Calculated properties

Crystal	Method	Remark	Result
isolated Mo adatom on 2 ML of pseudomorphic Co on Cu(100)	DFT-PBEsol	not checked against measurements; functionals disagree on its spin; the added element's arrangement is assumed	hopping diffusion barrier in the easiest direction 0.655 eV; barrier for exchange with a surface atom 0.524 eV
isolated Mo adatom on a pseudomorphic Pd monolayer on Ru(0001)	DFT-PBEsol	not checked against measurements; functionals disagree on its spin; the added element's arrangement is assumed	hopping diffusion barrier in the easiest direction 0.130 eV